DFT-r2SCAN run on BiAlOsO6 (#149) finished: principal EFG component V_zz at the Bi site = -13.8 ×10²¹ V/m², electric field gradient asymmetry η at the bismuth nucleus = 0.57, modulus of the bismuth nuclear quadrupole coupling e²Qq/h = 141 MHz, max. NQR freq. (Bi) = 22.9 MHz, principal EFG component V_zz at the Al site = 0.20 ×10²¹ V/m², electric field gradient asymmetry η at the aluminum nucleus = 0.77
r2SCAN+rVV10 run on LaGdH2I4 (P-6m2) finished: principal EFG component V_zz at the La site = 5.77 ×10²¹ V/m², electric field gradient asymmetry η at the lanthanum nucleus = 0.00, modulus of the lanthanum nuclear quadrupole coupling e²Qq/h = 28.7 MHz, max. NQR freq. (La) = 6.16 MHz, principal EFG component V_zz at the Gd site = 5.94 ×10²¹ V/m², electric field gradient asymmetry η at the gadolinium nucleus = 0.00